| Formula | Space group | Case | Functional | Remark | Result |
|---|---|---|---|---|---|
| trigonal Ba₃Se₂Po | P3̄m1 | neutral H interstitial defect, 24-atom cell | HSE06+SOC | doubtful: the run may have ended in a false, metastable or unconverged electronic or spin state | calculated maximum bandgap in the neighbourhood of the Fermi energy 0.665 eV; calculated highest occupied to lowest unoccupied eigenvalue gap 0.000 eV; net spin magnetisation per cell 0.477 μ_B; largest absolute orbital contribution to an atom's magnetic moment 0.011 μ_B |
| Hf2TiSe4Te2 | - | neutral Hf vacancy (next to 3 Se and 3 Te) in a sheet, 27-atom cell, from the pure elements | HSE06 | doubtful: it includes the strain energy of another functional's geometry | formation energy E_f 5.71 eV |
| V7Ru5 | Cmmm | (010) surface, 6.3 Å film | HSE06 | - | calculated band-gap energy 0.00 eV |
| orthorhombic Pd₃Ag₄(100) slab | Immm | 5.6 Å film | r²SCAN+D3(BJ)-ATM | doubtful | density of states N(E) averaged over approximately EF ± 0.2 eV 0.475 states/eV per atom |
| monoclinic Bi₃SbS₃Te₃ | Cm | P substitutional on S (next to 3 Bi), 1 in 9 | rev-vdW-DF2 | doubtful | net spin magnetisation per cell 0.001 μ_B; largest local magnetic moment (spin contribution) 0.000 μ_B |
| WVS2Se2 | P1 | As substituting for S (site 4 of 4), 1 in 8 | r²SCAN+D3(BJ) | doubtful: the cell may not be fully relaxed | density of states N(E) averaged over approximately EF ± 0.4 eV 0.556 states/eV per atom |
| CaLa2O2 | I4/mmm | - | LDA | - | bulk modulus B 32 GPa |
| rhombohedral lanthanum aluminium oxide | R3̄c | Nb substitutional on La, 1 in 8 | HISS | - | calculated highest occupied to lowest unoccupied eigenvalue gap 3.202 eV; net spin magnetisation per cell 2 μ_B; largest local magnetic moment (spin contribution) 1.291 μ_B |
| tetragonal PdAuAgCu | P4mm | - | PBEsol | - | density of states N(E) averaged over approximately EF ± 0.2 eV 0.319 states/eV per atom; average Fermi velocity 8.520 10⁵ m/s |
| tetragonal Y₂HfN₃ | I4/mmm | neutral Hf vacancy, 30-atom cell, from the pure elements | r2SCAN | - | formation energy E_f 2.90 eV |
| rhombohedral Cr₃GaTiSe₈ | R3m | - | HSE06 | - | calculated maximum bandgap in the neighbourhood of the Fermi energy 0.707 eV; calculated highest occupied to lowest unoccupied eigenvalue gap 0.707 eV; largest local magnetic moment (spin contribution) 3.145 μ_B |
| SmNi2Si2 | I4/mmm | - | PBEsol+DMFT | - | maximum PM-phase persistent d-shell moment 0.081 μ_B; max. d-shell μ_inst 0.993 μ_B; effective mass enhancement 1.195 |